gas-phase reaction GeH2Br2 → GeHBr2 + H / PBE0-D3(BJ) / reactant Ge-H distance to the leaving group 1.521 Å / sum of Wiberg-Mayer bond orders to the leaving ligand 0.91 / relaxed force constant of the bond that breaks 278 N/m / q_Bader(LG), reactant (LG = leaving group) -0.29 e / De to unrelaxed fragments 333 kJ/mol
gas-phase reaction GeH3 → GeH2 + H / PBE0-D3(BJ) / reactant Ge-H distance to the leaving group 1.531 Å / sum of Wiberg-Mayer bond orders to the leaving ligand 0.98 / relaxed force constant of the bond that breaks 261 N/m / q_Bader(LG), reactant (LG = leaving group) -0.33 e / De to unrelaxed fragments 290 kJ/mol
gas-phase reaction GeH3(NEt2) → GeH2(NEt2) + H / PBE0-D3(BJ) / reactant Ge-H distance to the leaving group 1.540 Å / sum of Wiberg-Mayer bond orders to the leaving ligand 0.92 / relaxed force constant of the bond that breaks 251 N/m / q_Bader(LG), reactant (LG = leaving group) -0.37 e / De to unrelaxed fragments 339 kJ/mol